First-principles data

## Fe2O3 in C2/m, element: Fe
harmonic phonons (r2SCAN+U, with PBEsol+U's Born charges) results
RMS displacement of Fe along one axis at 0 K (r2SCAN+U): 0.0405 angstrom
RMS displacement of Fe along one axis at 298 K (r2SCAN+U): 0.078 angstrom